DFT results

When the bcc W(110) / one sheet of h-BN / bcc W(110) junction (listed from the bottom up, matched at 7:9:7 surface cells, strained by up to 1.6%, each crystal's close-packed rows turned from the last one's by 6° then 6°, taking the sheet's zigzag rows) is calculated with r2SCAN+rVV10 (remark: an idealized interface; a layer is distorted or partly rebuilt), the interlayer spacing (between the h-BN and the upper W) is 2.75 Å, the shortest B-W distance (between the h-BN and the upper W) is 2.48 Å and the shortest N-W distance (between the h-BN and the upper W) is 2.18 Å.